| Crystal | Space group | Method | Remark | E_f [eV/atom] |
|---|---|---|---|---|
| Cu2NiCo2 | C2/m, #12 | r²SCAN | doubtful: it includes the strain energy of another functional's geometry | 0.1 |